Calculated properties

- trigonal C5 Mo1 Si4 (P3m1, no. 156): revTPSS electronic DOS in a window of about ±0.4 eV centered on the Fermi energy 0.233 states/eV per atom
- orthorhombic S5 Ta1 V1 (Pmm2, no. 25): r²SCAN+D3(BJ) computed E_g 0.00 eV
- orthorhombic Al1 As3 Ga1 In1(010) (Imm2, no. 44), 4.1 Å slab: HSE06@PBE computed E_g 2.06 eV
- orthorhombic Fe2 Pd1 Pt1(110) (Pmmm, no. 47), 8.7 Å slab: vdW-DF (remark: doubtful: it includes the strain energy of another functional's geometry) E_surf 1.62 J/m2